DFT results

Crystal; Space group; Case; Functional; Remark; Result
the gas-phase reaction SnCl3(NSi2H6) → SnCl3 + NSi2H6; -; NSi2H6: disilylamido; a collision-limit estimate on ωB97M(2)//PBE0-D3(BJ); not checked against measurements; "log10 of an upper bound on the high-pressure rate constant in s⁻¹ (200 °C) -17.6; log10 of an upper bound on the high-pressure rate constant in s⁻¹ (300 °C) -11.1; log10 of an upper bound on the high-pressure rate constant in s⁻¹ (400 °C) -6.5"
step Ru(CH2CHCHCH2)* + O* ⟶ CH2CHCHCH2O* + Ru* on the Ru(0001) slab; -; -; RPBE//rev-vdW-DF2; this method puts whole depositions too far uphill; reaction energy (each species adsorbed separately) 0.96 eV
Ta(110) (clean surface); -; ordered monolayer of the phosphonic acid C6H7O3P (R-PO(OH)2 → RPO3H* + ½ H2, R = phenyl), 5.21 molecules per nm², 2 per cell; r2SCAN+rVV10 on rev-vdW-DF2 geometries; "this kind of calculation missed its lab check; such changes were mostly too negative; a proton has passed between the heads, so the equation gives their average form"; change in work function on coating -3.11 eV
substitutional F on the O site in amorphous Ga-Zn-O (Ga:Zn = 1:2); -; charge +1, as a fluoride ion, with F bonded to Zn at 1.97 Å, Zn at 2.06 Å, Zn at 2.11 Å; r²SCAN; a learned potential made the glass; "highest harmonic wavenumber of the defect's atoms, with the host held 374 cm-1; Bader charge of that F -0.78 e"
clean MgO(100) surface; -; "surface Mg atom (bonded to 5 O, and to C of the adsorbate; 0.1 Å above the adsorbate-free surface's top heavy atom) beside intact adsorbed CF2, coverage 0.71 per nm²"; r2SCAN ΔSCF on r2SCAN+rVV10 geometries; "its lab check passed, but had no case like this; its calibration, in a metal, may not carry over; at best metastable, as a reacted form is lower"; core-level Mg 2p3/2 binding energy (from the vacuum level of the adsorbate-free surface, calibrated to one measured line) 53.48 eV
Ir(211) slab with a HCOO adsorbate layer; -; 1.09 nm² cell; rev-vdW-DF2; -; "work function (8.2 per nm²) 4.97 eV; mean Bader charge per adsorbate (8.2 per nm²) -0.48 e; work function (9.1 per nm²) 4.78 eV; mean Bader charge per adsorbate (9.1 per nm²) -0.48 e; work function (11.0 per nm²) 6.56 eV; mean Bader charge per adsorbate (11.0 per nm²) -0.45 e"
Cu2O(100) surface bearing 5.6 bridging OH groups per nm², representing the native oxide of copper; -; reaction Hf(MeCp)2Me(OMe) → Hf(MeCp)2(OMe)* + Me* (Hf(MeCp)2Me(OMe) = methoxo(methyl)bis(methylcyclopentadienyl)hafnium), 1.43 nm² cell, gas at 10 Pa; transition-state theory on optB88-vdW//r2SCAN+rVV10; "r2SCAN+rVV10 missed its lab check on sticking probabilities; with estimated vibrations"; log10 of the rate constant of the reaction from the adsorbed state in s⁻¹ (250 °C) -0.1
wurtzite AlN with Ca on 16.7% of the cation sites and Ti on 16.7% of the cation sites; -; (0001) film at -2% biaxial strain, one quasi-random Al32Ca8Ti8N48 cell; r2SCAN+rVV10; -; "volume per cation site 22.80 Å³; c/a ratio 1.630; mean internal parameter u 0.3799; mean in-plane stress (positive if tensile) -6.7 GPa"
α-Al2O3; R-3c; vacancy of O next to interstitial H, charge 0, spin 1/2, about C1 symmetry, nucleus: Al with 5 O at 1.87 to 2.02 Å, with the most spin; HSE06; "this charge is never the stable one; the isotropic part lacks core polarization"; "principal ²⁷Al hyperfine value (smallest in size) 791 MHz; principal ²⁷Al hyperfine value (middle in size) 791 MHz; principal ²⁷Al hyperfine value (largest in size) 881 MHz"
NiSi; Pnma; free-standing 0.74 nm diameter [001] nanowire, 20 atoms per repeat, as Ni10Si10; PBEsol on rescaled r2SCAN geometries; "not checked against measurements; partly reconstructed from the ideal cut"; "excess energy over the bulk crystal (0 K) 0.905 eV/atom; excess energy per nominal surface area (0 K) 2.26 J/m²"
Cr on S's site in free-standing monolayer 2H-MoS2; -; -; rev-vdW-DF2; not checked against measurements; formation energy when neutral (from bcc Cr and α-S) 4.25 eV
amorphous Si3N4 surface with 4.3 NH2 nm⁻² and 4.3 NH nm⁻²; -; "reaction N-H* + Ru(EtCp)2 → N-Ru(EtCp)* + EtCpH (Ru(EtCp)2 = bis(ethylcyclopentadienyl)ruthenium) at a full inhibitor layer of butylamine (bound by BuNH2 → C4H11N*; 1.7 per nm²), 1.16 nm² cell, gas at 10 Pa"; transition-state theory on optB88-vdW//r2SCAN+rVV10; "not checked against measurements; an unconfirmed saddle; its edge-sharing tetrahedra may be unusually reactive; one patch of a glass that a learned potential made; the slab has a lower form; with estimated vibrations"; "log10 of the net rate per site in s⁻¹, ignoring competing reactions (150 °C) -15.7; log10 of the net rate per site in s⁻¹, ignoring competing reactions (250 °C) -11.6; log10 of the net rate per site in s⁻¹, ignoring competing reactions (350 °C) -9.8"
gas-phase ion-pair dissociation e⁻ + TiCl2Br2 → TiClBr2⁺ + Cl⁻ + e⁻; -; -; CCSD(T)//ωB97X-D3(BJ); "not checked against measurements; some of this molecule's thresholds have a large triples correction"; thermochemical threshold energy at 0 K 9.08 eV
formation of [MoF6]⁻ from [MoF5(H2O)] and F⁻ in water with release of H2O; -; -; PBE0-D3(BJ)/SMD//B3LYP-D4 with no outer waters; "the same calculation in ωB97M-V/SMD missed its lab check; the method's mean absolute error on like measurements is 8.8 log units"; log10 of the binding constant at 25 °C 24.4
wurtzite AlN; P63mc; Ba substitutional on Al (Ba_Al); r2SCAN with HSE06 band edges + a polaron self-interaction correction; "such peaks were too low in GaN; this method missed its lab check on levels"; emission peak if radiative (electron capture at charge 0) 2.99 eV
Be-doped anatase TiO2 with 1 Be substituting for Ti and 1 oxygen vacancy per 8 formula units; -; lowest arrangement found, stress-free, space group P1, the ideal anatase cell's axes a ≤ b, single domain at 0 K and fixed strain; LDA; the same calculation in r2SCAN+rVV10 missed its lab check; "mean static permittivity 23.7; static permittivity along a 26.9; static permittivity along b 25.2; static permittivity along c 19.0"
dissociative electron attachment to gas-phase TeHI yielding TeI⁻ + H; -; -; PBE0-D3(BJ)//ωB97X-D3(BJ); not checked against measurements; thermochemical threshold energy at 0 K 0.14 eV
an isolated pair of neutral Cl and Zr atoms; -; lowest electronic state found, the interaction energy over the bare nuclei's repulsion; scalar-relativistic r2SCAN; not checked against measurements; "screening function (0.6 Å apart) 0.0446; screening function (0.7 Å apart) 0.0325; screening function (0.8 Å apart) 0.0240"
beta-Ga2O3; -; Ga self-interstitial paired with an Al substitutional on Ga (Ga_i–Al_Ga), charge +1, on the Ga site with 4 O at 1.84 to 1.87 Å, atom: O with 1 Al at 1.72 Å and 2 Ga at 1.85 to 1.92 Å, 1.7 Å from the defect; r²SCAN; -; "Bader charge of O (ground state) -1.44 e; change in the Bader charge of O (from the perfect crystal) -0.14 e"
InGaZnO4; P2/m; Ga monovacancy paired with a Sn substitutional on In (V_Ga–Sn_In), Ga and Zn ordered in rows, charge -1, spin 1/2, on the In site with 6 O at a mean 2.19 Å, about C1 symmetry, nucleus: Ga with 5 O at 1.81 to 2.14 Å, 2.14 Å from the atom with the most spin; HSE06; the isotropic part lacks core polarization; "isotropic ⁶⁹Ga hyperfine coupling a -53.2 MHz; axial ⁶⁹Ga hyperfine coupling b (A∥ = a + 2b) -0.80 MHz"
cubic GaP; -; Ga monovacancy (V_Ga), charge 0, spin 3/2, about Td symmetry; DD-PBE0 on HSE06 geometries; "such values missed their lab check; not corrected for spin contamination; values under 150 MHz may be the supercell's"; "zero-field splitting D (spin-spin part only) 0.00 MHz; size of the zero-field splitting E (spin-spin part only) 0.00 MHz"
N2/rutile SnO2(110), hydroxylated (terminal OH: 4.7 nm⁻², bridging OH: 4.7 nm⁻²); -; coverage 0.78 per nm², intact; r2SCAN+rVV10; -; "shortest hydrogen bond (O-H···N, from the surface's H to the acceptor) 2.38 Å; largest change in N-N bond length on adsorption 0.000 Å"
substitutional N on the O site in amorphous In-Zn-O (In:Zn = 1:5); -; at an O site originally bonded to Zn at 1.96 Å, Zn at 1.98 Å, Zn at 2.00 Å, In at 2.23 Å; HISS; "a learned potential made the glass; not checked against measurements, and a related check on crystals missed; one site in one model"; "reaction energy of filling the O vacancy (negative if favourable) (from ½N2, charge 0 when empty and -1 when filled, Fermi level at the conduction band minimum) -0.07 eV; reaction energy of filling the O vacancy (negative if favourable) (from ½N2, charge +2 when empty and -1 when filled, Fermi level at the conduction band minimum) -0.80 eV"
Mg at the Σ7 (321)[-111] STGB of bcc Mo; -; one solute atom per 0.93 nm²; RPBE; only its sign in r2SCAN was checked against measurements; Rice-Wang change in the work of separation per solute atom (negative if embrittling) (solute left where the cleavage finds it) -0.58 eV
In-Zn-O in the amorphous phase (In:Zn at. ratio 1:3); -; "O atom (bonded to 2 In and 2 Zn; to 3 In and 2 Zn without the defect; 3.99 Å from the defect) at an O vacancy (charge +2; the missing O was bonded to 1 In and 3 Zn; nearest metals Zn at 2.1 Å, In at 2.2 Å, Zn at 2.3 Å, Zn at 2.4 Å and In at 3.4 Å)"; r²SCAN; "such values missed their lab check; a learned potential made the glass; includes a lasting rearrangement of the glass"; "quadrupole coupling C_Q of ¹⁷O -2.24 MHz; field-gradient asymmetry η 0.67"
cubic diamond (C); -; F on a lattice site (F_C), charge -1, spin 1, about C3v symmetry, nucleus: C with 4 C at 1.46 to 1.55 Å, 1.46 Å from the atom with the most spin, mean of 3 alike; r2SCAN on HSE06 geometries; -; net spin on the atom (in its Voronoi cell) -0.008 electrons
gas-phase dissociation Mo(PhEt) → Mo + PhEt; -; PhEt: ethylbenzene; B2GP-PLYP-D3(BJ)//ωB97X-D3(BJ); not checked against measurements; bond dissociation energy at 0 K 1.63 eV
CH3C(CH2)OH(ads) on Rh(111); -; -; RPBE//rev-vdW-DF2; the same calculation in rev-vdW-DF2 missed its lab check; "adsorption energy (negative if bound) -0.10 eV; formation energy (against CH4(g), H2O(g) and H2(g)) 3.62 eV"
single H trapped at an O vacancy in amorphous In–Ga–O with an In:Ga cation ratio of 1:1; -; charge -1, with H bonded to In at 1.79 Å, and 2.71 Å from the nearest O; r²SCAN; "a learned potential made the glass; this method's wavenumbers just missed their lab check"; "highest harmonic wavenumber of H 1517 cm-1; Bader charge of H -0.44 e"
adsorbate-free GaN(10-10); -; reaction Al (adatom) + Ga (top layer) → Al (top layer) + Ga (adatom) (an adatom's exchange into the top layer), 1.32 nm² cell; transition-state theory on RPBE//r2SCAN+rVV10; not checked against measurements; "log10 of the rate constant of crossing the barrier in s⁻¹ (700 °C) 7.5; log10 of the rate constant of crossing the barrier in s⁻¹ (900 °C) 8.4; log10 of the rate constant of crossing the barrier in s⁻¹ (1100 °C) 9.0"
c-In2O3; -; In monovacancy paired with a Mg substitutional on In (V_In–Mg_In), charge -1, spin 1/2, on the In site with 6 O at a mean 2.18 Å and the In site with 6 O at a mean 2.19 Å, about C1 symmetry, nucleus: In with 6 O at 2.14 to 2.42 Å, 3.28 Å from the atom with the most spin; DD-PBE0 on HSE06 geometries; -; "quadrupole coupling eQVzz/h of ¹¹⁵In 207 MHz; net spin on the atom (in its Voronoi cell) -0.001 electrons"
short-circuited IrO2(100)/AlN(0001)/IrO2(100) capacitor with a wurtzite film and O-terminated electrodes; -; 8 cation planes thick, rutile IrO2 strained to fit the film, single domain; HSE06 band edges on the r2SCAN+rVV10 line-up; "this method missed its lab check; an electrode reconstructed; an interface reacted"; "electron barrier (interface that the polarization points away from) 3.68 eV; electron barrier (interface that the polarization points toward) 3.39 eV; hole barrier (interface that the polarization points away from) 1.98 eV; hole barrier (interface that the polarization points toward) 2.28 eV"